First-principles data

crystal & symmetry & method & remark & direct absorption edge (α = 1 μm⁻¹) [eV] & theoretical absorption onset relative to the band gap [eV] & direct absorption edge (α = 10 μm⁻¹) [eV] & α_dir(589 nm) [per μm] & photovoltaic efficiency limit of a 0.5 μm film from direct optical transitions [%] \\
\hline
Na3LaNd2Se6 & C2/m & r2SCAN+rVV10 shifted to the HSE06 gap & 4f levels left out & 3.29 & 0.68 & 3.36 & 0.00 & 1.9 \\